Calculated properties

Nb₂RhCo [P4/mmm, #123], neutral Nb on the Co site, 32-atom cell by DFT-r2SCAN → density of states within about 0.4 eV of the Fermi level 0.886 states/eV per atom
YInGaN₃ [P2₁, #4] by r2SCAN+SOC (remark: doubtful: it includes the strain energy of another functional's geometry) → energy of formation -0.80 eV per atom